Computed values

[rev-vdW-DF2] subsurface carbon occupying an interstitial position in Si-terminated C54-type TiSi2(111), axes a < b < c, 1.5 C atoms/nm², most stable site 2.15 to 4.3 Å deep (remark: the clean surface is partly reconstructed): signed vertical distance of C above the clean slab's top atoms = -3.31 Å, shortest C–Si distance = 1.93 Å, Bader charge on C = -2.46 e
[rev-vdW-DF2] C in place of one Ta atom 3.7 Å below the N-terminated ε-TaN(10-11) surface, C relaxes off the site (remark: metastable, as a structure with a displaced host atom lies over 1 eV lower): signed vertical distance of C above the clean slab's top atoms = -2.96 Å, shift of C from its lattice site = 1.38 Å, shortest C–N distance = 1.45 Å, Bader charge on C = 0.08 e, maximum host-atom displacement Δr_max = 0.26 Å
[rev-vdW-DF2] subsurface interstitial C under the Si-terminated NbSi2(10-12) surface, 1.0 C atoms/nm², most stable site 2.15 to 4.3 Å deep: signed vertical distance of C above the clean slab's top atoms = -4.58 Å, shortest C–Si distance = 1.98 Å, Bader charge on C = -2.33 e
[rev-vdW-DF2] one C atom filling a monovacancy 2.1 Å beneath the Mo(110) surface, C relaxes off the site (remark: a host atom moved far off its site): signed vertical distance of C above the clean slab's top atoms = -2.98 Å, shift of C from its lattice site = 1.16 Å, shortest C–Mo distance = 2.11 Å, Bader charge on C = -1.31 e, maximum host-atom displacement Δr_max = 1.47 Å